First-principles data

At the r2SCAN level, the (Va_O–Zr_Sc) defect complex in cubic scandia (charge state -1, at the Sc site coordinated by 6 O at 2.08–2.16 Å) (remark: such values missed their lab check, which had only other elements) shows an initial-state ΔBE(Sc 2p) vs. defect-free crystal (single atom at r = 2.6 Å from defect center) of -0.59 eV, an initial-state ΔBE(Sc 2p) vs. defect-free crystal (single atom at r = 2.7 Å from defect center) of -0.91 eV, an initial-state ΔBE(Sc 2p) vs. defect-free crystal (single atom at r = 2.8 Å from defect center) of -0.57 eV, an initial-state ΔBE(Sc 2p) vs. defect-free crystal (single atom at r = 3.5 Å from defect center) of -0.42 eV, an initial-state ΔEB(Sc 2p), defective minus perfect crystal, for a single atom 3.6 Å from the defect centre (lower signed value of 2 site types there) of -0.61 eV and a Sc 2p BE(defective) − BE(pristine), initial state only, single atom, higher-valued of 2 kinds of site at 3.6 Å from the defect centre of -0.14 eV.